First-principles data

cubic Y$_{2}$O$_{3}$ (space group Ia$\bar{3}$, cubic), zirconium at the yttrium position complexed with aluminum at the yttrium position, C1 geometry, q = -1 by PBEsol at r2SCAN's lattice (remark: the structure may be metastable in r2SCAN) => mean Al–O distance (defect Al to 3 O neighbours) 1.861 Å